Calculated properties

N vacancy with 2 F atoms added near the interface between Si₃N₄ and the polar faces of GaN, 1.2 Å into the amorphous Si3N4 from interface 1, the Ga face, (0001), of GaN against Si3N4 by r2SCAN meta-GGA (remark: one site in one model; shallow levels aren't counted) → stable charge from the valence band maximum to the conduction band minimum of GaN 1 e
Mg on Ga's site with added H near the interface of pseudomorphic Al0.25Ga0.75N on GaN(0001), 3.7 Å into the GaN from interface 1, the Ga face, (0001), of GaN against Al0.25Ga0.75N by HSE06 hybrid DFT (remark: one site in one model; shallow levels aren't counted) → stable charge from the valence band maximum to the conduction band minimum of GaN 0.00 e
H interstitial defect near the SiO₂–GaN(11̄00) interface, 2.9 Å into the amorphous SiO2 from interface 2, bonded to 1 O at charge +1, bonded to 2 Ga at charge -1 by HSE06 hybrid DFT (remark: one site in one model; shallow levels aren't counted; its depth differs with its charge) → stable charge from the valence band maximum to the conduction band minimum of GaN 1 e
Mg on Ga's site with added H near the interface of Al2O3 on GaN(0001), 6.2 Å into the GaN from interface 1, the Ga face, (0001), of GaN against Al2O3 by HSE06 hybrid DFT (remark: one site in one model; shallow levels aren't counted) → stable charge from the valence band maximum to the conduction band minimum of GaN 0.00 e
V_O defect in the interface region of HfO₂ on GaN(0001), 4.7 Å into the amorphous HfO2 from interface 2, the N face, (000-1), of GaN against HfO2, at a site bonded to 3 Hf by HSE06 hybrid DFT (remark: one site in one model; shallow levels aren't counted; a lower structure may be missing) → stable charge from the valence band maximum to the conduction band minimum of GaN 2 e